{"compound": "BaCuO2", "space_group": "Cmmm, no. 65", "system": "-0.8% uniaxial strain parallel to [010]", "method": "r2SCAN", "longest distance from Ba to its first shell of neighbours [Å]": 2.881, "mean transverse strain [%]": 0.196}
{"compound": "BaRu2Ge2", "space_group": "Fddd, no. 70", "system": "(010) in-plane biaxial strain of +1.5%", "method": "r2SCAN", "longest distance from Ba to its first shell of neighbours [Å]": 3.765, "strain normal to the (010) plane [%]": -1.195}
{"compound": "BaAu", "space_group": "Pnma", "method": "r2SCAN", "longest distance from Ba to its first shell of neighbours [Å]": 3.448}
{"compound": "BaAg2SiO3Se", "space_group": "Cmm2, no. 35", "system": "(100) in-plane biaxial strain of +2%", "method": "HSE06", "longest distance from Ba to its first shell of neighbours [Å]": 2.860, "strain normal to the (100) plane [%]": -1.581}
{"compound": "Ba2InTe4", "space_group": "P2_1/m, no. 11", "system": "(001) in-plane biaxial strain of +2%", "method": "r2SCAN", "longest distance from Ba to its first shell of neighbours [Å]": 4.292, "strain normal to the (001) plane [%]": -1.580}
{"compound": "ordered Ba0.25Sr0.5Ca0.25S", "space_group": "Cmmm, no. 65", "system": "(001) in-plane biaxial strain of -1%", "method": "HSE06", "longest distance from Ba to its first shell of neighbours [Å]": 3.123, "strain normal to the (001) plane [%]": 0.693}
{"compound": "BaTi2O5", "space_group": "Pnma, no. 62", "system": "+0.8% uniaxial strain parallel to [010]", "method": "r2SCAN", "longest distance from Ba to its first shell of neighbours [Å]": 3.087, "mean transverse strain [%]": -0.330}
{"compound": "ordered BaSn0.75Ge2.25", "space_group": "Cm, no. 8", "system": "-0.8% uniaxial strain parallel to [001]", "method": "r2SCAN", "longest distance from Ba to its first shell of neighbours [Å]": 4.291, "mean transverse strain [%]": 0.228}